First-principles data

According to r2SCAN+rVV10, a W atom (in C4O4W; bonded to 4 C, and to 4 Ru of the surface) of the adsorbed product of the step W(CO)5* → W(CO)4* + CO* (earlier: W(CO)6 dissociates at its bond to CO) on clean Ru(0001) (coverage 0.99 per nm²) (remark: the product may have lower forms) has a minimum W–C bond length of 2.01 angstrom, a max. W-C bond distance of 2.05 angstrom, a distance from W to the nearest surface Ru atom of 2.57 angstrom, a maximum bond length r_max(W–Ru_surf) of 3.28 angstrom and a height above the topmost non-hydrogen atom of the adsorbate-free surface of 2.2 angstrom.